Calculated properties

We ran DD-RSH-CAM on Co replacing Al in Al7BN8 (Cm) (ordered alloy, Wyckoff position 4b, coordinated by 4 N at an average distance of 1.90 Å) and found that its nearest-neighbour Co–N distance, charge state -1 is 1.99 Å, its displacement of Co from the lattice site in charge state -1 is 0.03 Å, its nearest-neighbour Co–N distance, charge state -2 is 2.06 Å and its displacement of Co from the lattice site in charge state -2 is 0.22 Å.